Within rigid-ion Morse (force field), Si$_{2}$GeO$_{6}$ (space group C2, #5) (-1.6% biaxial strain parallel to (010)) is found to have a strain-induced change in total energy of 1.976 meV/atom and an average of the two in-plane principal stresses (tension taken as positive) of -1.512 GPa. Within DFT (PBEsol), Nb$_{2}$Ba$_{4}$O$_{9}$ (space group P6$_{3}$/m, #176) (+2.4% (0001) biaxial strain, out-of-plane dimension fixed) (remark: doubtful) is found to have a strain-induced change in total energy of 11.88 meV/atom.